compound; method; remark; result
P4_2/mnm GeO2(110) with a P-3m1 SnS2(0001) overlayer; r2SCAN+rVV10; -; "W_sep 0.29 J/m2; d_min (film–substrate) 3.00 Å; interfacial dipole shift -0.06 eV"
I4/mcm SrS2(112) with an I4/mmm HfH2(101) overlayer; r2SCAN+rVV10; this method failed a lab check: work of separation; W_sep 1.37 J/m2
P4/mmm NbRu(101) with a Pm-3m ScAl3(100) overlayer; r2SCAN+rVV10; -; "W_sep 3.80 J/m2; d_min (film–substrate) 2.49 Å; work function difference (ScAl3 minus NbRu) -0.06 eV"
I4/mmm Ca4As2O(001) with an I4/mmm Sr4P2O(101) overlayer; r2SCAN+rVV10; -; "W_sep 0.94 J/m2; d_min (film–substrate) 2.83 Å; interfacial dipole shift -0.74 eV"
P21/m MoTe2(001) on P21/m V2O5(001); r2SCAN+rVV10; this method failed a lab check: work of separation; W_sep 0.43 J/m2
I-43m Li3NbO4(100) with a Fm-3m YSe(100) overlayer; r2SCAN+rVV10; this method failed a lab check: work of separation; W_sep 0.77 J/m2
F-43m BAs(110) on F-43m InSb(110); r2SCAN+rVV10; -; "W_sep 1.05 J/m2; d_min (film–substrate) 2.28 Å; interfacial dipole shift 0.79 eV"
Sn(100) on Mo-ended Mo3Si(001) (A15 structure); r2SCAN+rVV10; -; "W_sep 2.66 J/m2; interfacial work of adhesion (bounded above by 2γ of the metal) 1.19 J/m2; Young's contact angle 0 °; interfacial separation 1.63 Å"
P-3m1 ZrTe2(0001) on Fm-3m LiI(110); r2SCAN+rVV10; this method failed a lab check: work of separation; W_sep 0.19 J/m2
P63/mmc Ru(0001) on Amm2 BaTiO3(010); r2SCAN+rVV10; this method failed a lab check: work of separation; W_sep 1.31 J/m2
P-3m1 MgO2H2(0001) with an I4/mmm Pa(110) overlayer; r2SCAN+rVV10; this method failed a lab check: work of separation; W_sep 0.52 J/m2
Co(0001) on top of BaO(001); r2SCAN+rVV10; this method failed a lab check: a work of adhesion's change between two substrates; "W_sep 1.12 J/m2; interfacial work of adhesion (bounded above by 2γ of the metal) 1.12 J/m2; Young's contact angle 124 °"